DFT results

trigonal La6CoGe2S14 (P3) / r2SCAN / distance to the convex hull: 0.0 meV/atom / crystal binding energy relative to isolated atoms: 5.20 eV/atom / ρ_calc: 4.55 g/cm3; vs measured: La6CoGe2S14 (hexagonal, P63): density = 4.608 g/cm³ (X-ray)
monoclinic TlMnBr6 (C2/m) / HSE06 / theoretical band gap: 1.09 eV
orthorhombic La4AlSnO (Cmcm) / r2SCAN / dNN(La–O): 2.46 Å / dNN(La–Al): 3.16 Å / dNN(La–Sn): 3.33 Å
La2PdPt3P4 (P-4m2) / r2SCAN / L* (CIELAB colour): 71 / CIELAB a* (+ red, − green): 3 / CIELAB b*: -2 / CIE 1976 a,b chroma: 3
orthorhombic Ba3Pd3Zn8 (Immm) / r2SCAN / per-atom electron population of the occupied Ba(5p) states: 6.0 / barycentre of the filled part of the Ba 5p band referenced to the Fermi energy: -13.95 eV / per-atom electron population of the occupied Pd(4d) states: 9.6 / barycentre of the filled part of the Pd 4d band referenced to the Fermi energy: -3.05 eV / per-atom electron population of the occupied Zn(3d) states: 10 / barycentre of the filled part of the Zn 3d band referenced to the Fermi energy: -7.49 eV
trigonal Rb2Fe4O7 (P-31m) / r2SCAN+U / in-plane electron effective mass m*ab: 4.7 m_0
monoclinic BaCaAgF7 (P21/c) / r2SCAN shifted to the HSE06 gap / refractive index at 589 nm in a direction 19° from the a axis: 1.74 / refractive index nb at 589 nm: 1.76 / refractive index at 589 nm at 20° to the c axis: 1.81
monoclinic ZnSnSbP (Cc) / r2SCAN+rVV10 / elastic constant C11: 113 GPa / elastic constant C12: 25.0 GPa / elastic constant C13: 46.2 GPa / elastic constant C22: 112 GPa / elastic constant C23: 46.2 GPa / elastic constant C33: 92.2 GPa